Simulation summary

H solute at the (10$\bar{1}$2)[1$\bar{2}$10] symmetrical tilt grain boundary in hcp Ru, one solute atom per 0.69 nm²; r2SCAN meta-GGA (remark: not checked against measurements); free-surface segregation energy of an interstitial solute in bulk ruthenium (Ru), solute at its post-cleavage position without relocation (negative if favourable): -0.82 eV